Calculated properties

With PBEsol+DMFT, we obtain for MnBi2S4 in C2/m (remark: not the ground state) a largest lasting magnetic moment of any d shell in the paramagnetic regime of 4.779 Bohr magnetons and a maximum short-time (τ = 0) d-shell moment of 4.802 Bohr magnetons.

Calculations on the (311) surface plane of Cu3Au-type Ni<sub>3</sub>Pt (slab thickness = 5.4 Å) with GGA-PBEsol yield a surface energy γ of 2.57 J/m^2.

With MACE-MPA-0 (machine-learned potential), we obtain for a Se<sub>S</sub><sup>0</sup> center (site 4 of 5) in ZnCd<sub>5</sub>S<sub>5</sub>Se in #8 (36-atom supercell, referenced to the pure elements) a ΔE<sub>f</sub> of 0.01 eV.

With GGA-PBEsol, we obtain for Pu<sub>2</sub>LaB<sub>6</sub>C<sub>3</sub> in #166 (remark: not the ground state) a formation energy from the elements of -0.48 eV/atom.

Calculations on Ru6CoAg in P4/mmm with HSE yield an electronic density of states near the Fermi level (within about 0.4 eV) of 0.867 states/eV per atom.

With r²SCAN, we obtain for a Hf<sub>Y</sub> center (site 1 of 2) in InSc<sub>2</sub>Y<sub>3</sub>N<sub>6</sub> in #12 (1 out of 9) a substitutional energy of -0.56 eV.

With mBEEF, we obtain for orthorhombic GaLaO<sub>3</sub> in #62 (remark: doubtful: it includes the strain energy of another functional's geometry) a formation energy from the elements of -2.96 eV/atom.

Calculations on Ga<sub>4</sub>AgIr<sub>3</sub>Sr<sub>2</sub> in #21 with GGA-PBEsol yield a unit-cell edge length a of 6.073 angstrom, a unit-cell edge length b of 6.083 angstrom and a c of 10.37 angstrom.

With vdW-DF2, we obtain for the (100) surface plane of Fe<sub>7</sub>Mn in #139 (slab thickness = 7.9 Å) (remark: doubtful: it includes the strain energy of another functional's geometry) a surface energy γ of 2.21 J/m^2.

With TM, we obtain for the (100) surface plane of IrMgGe in #129 (slab thickness = 8.2 Å) a work function of 4.27 eV.

With r²SCAN, we obtain for the (110) surface plane of Pt<sub>2</sub>Mo in #71 (slab thickness = 13.5 Å) an electronic density of states near the Fermi level (within about 0.2 eV) of 0.685 states/eV per atom.

Calculations on La<sub>8</sub>As<sub>3</sub>PSe<sub>4</sub> in #166 with DFT-LDA yield an electronic density of states near the Fermi level (within about 0.4 eV) of 0.384 states/eV per atom.

Calculations on MoAg<sub>2</sub>Br<sub>6</sub> in #148 with r²SCAN (remark: doubtful: it includes the strain energy of another functional's geometry) yield a formation energy from the elements of -0.70 eV/atom.

Calculations on a two-dimensional (2D) nanosheet of VHfSe<sub>3</sub>Te in #8 (layer number N = 1) with rVV10 yield a formation energy from the elements of -0.70 eV/atom.

With GAM, we obtain for a P<sub>S</sub> center (next to 3 Cd and 1 Hg) in Zn<sub>2</sub>Hg<sub>2</sub>Cd<sub>3</sub>S<sub>7</sub> in #160 (with 14.3% phosphorus) (remark: doubtful) a total spin magnetic moment of the cell of 0.353 Bohr magnetons and a maximum atom-resolved spin moment of 0.148 Bohr magnetons.

With GGA-PBEsol, we obtain for the (100) surface plane of AgTaZr in #129 (slab thickness = 5.1 Å) a work function of 3.72 eV.

With GGA-PBEsol, we obtain for InAgSeTe in #160 a unit-cell edge length a of 4.446 angstrom and a c of 21.33 angstrom.

Calculations on the (11-20) surface plane of Ni<sub>2</sub>RhTe<sub>6</sub> in #162 (slab thickness = 10.1 Å) with HSE (remark: doubtful: it includes the strain energy of another functional's geometry) yield a surface energy γ of 0.58 J/m^2.

Calculations on Ag<sub>3</sub>Y<sub>4</sub>Ca<sub>2</sub> in #38 with GGA-PBEsol yield an electronic density of states near the Fermi level (within about 0.4 eV) of 0.980 states/eV per atom and a formation energy referenced to the P-62m phases of Ca<sub>2</sub>Ag and Y<sub>2</sub>Ag of 61.72 meV/atom.

Calculations on the (010) surface plane of ordered Mg<sub>0.2</sub>Cd<sub>0.2</sub>Hg<sub>0.6</sub>Te in #44 (slab thickness = 6.9 Å) with AM05 yield an ionization energy of 4.87 eV.

Calculations on a two-dimensional (2D) nanosheet of SnAsSe<sub>3</sub> in #160 (2-layer) with rev-vdW-DF2 yield a work function of 5.34 eV.

Calculations on the (100) surface of RbLiBr2 in Immm (10.7 Å film) with r²SCAN+rVV10 yield an ionization energy of 6.17 eV.

With MACE-MPA-0 (machine-learned potential), we obtain for Zn<sub>5</sub>La<sub>4</sub>Ca in #123 a bulk elastic modulus of 39 GPa.

Calculations on Co<sub>2</sub>Cr in #63 with HSE12s yield an electronic density of states near the Fermi level (within about 0.2 eV) of 0.678 states/eV per atom.

Calculations on a Cr<sub>Co</sub> center in InCo<sub>2</sub>FeN in #10 (1 out of 12) with PBEsol+DMFT yield a largest lasting magnetic moment of any d shell in the paramagnetic regime of 2.414 Bohr magnetons and a maximum short-time (τ = 0) d-shell moment of 2.988 Bohr magnetons.

Calculations on Ag<sub>4</sub>Mg<sub>7</sub>Ca<sub>3</sub> in #12 with HSE yield an electronic density of states near the Fermi level (within about 0.4 eV) of 0.451 states/eV per atom.

With GGA-PBEsol, we obtain for the (100) surface plane of Zn<sub>2</sub>MgS<sub>2</sub>Te in #44 (slab thickness = 10.0 Å) an ionization energy of 5.23 eV.

With HSE, we obtain for a vanadium substitutional on germanium in Hf<sub>3</sub>Ge<sub>2</sub> in #127 (1 out of 12) a substitutional energy of 2.77 eV.

With HSE, we obtain for Ru substituting for Ir in FeIr4Co3 in C2/m (1 in 16) (remark: doubtful: it includes the strain energy of another functional's geometry) a substitutional energy of 0.90 eV.

Calculations on a neutral H vacancy (site 1 of 4) in ZnN2H4Te in P21 (32-atom cell, from the pure elements) with DFT-LDA (remark: doubtful: it includes the strain energy of another functional's geometry) yield a ΔE<sub>f</sub> of 1.86 eV.

Calculations on a neutral Ru vacancy in HfCrRuAl in F-43m (32-atom cell) with DFT-LDA (remark: doubtful: the moment doesn't fit the electron count, so bands are partly filled on this k-mesh) yield a total spin magnetic moment of the cell of 25.62 Bohr magnetons and a maximum atom-resolved spin moment of 2.820 Bohr magnetons.

Calculations on a Se<sub>Bi</sub> center in BiGaRbH in #156 (1 out of 9) with DFT-LDA (remark: doubtful: it includes the strain energy of another functional's geometry) yield a substitutional energy of -0.64 eV.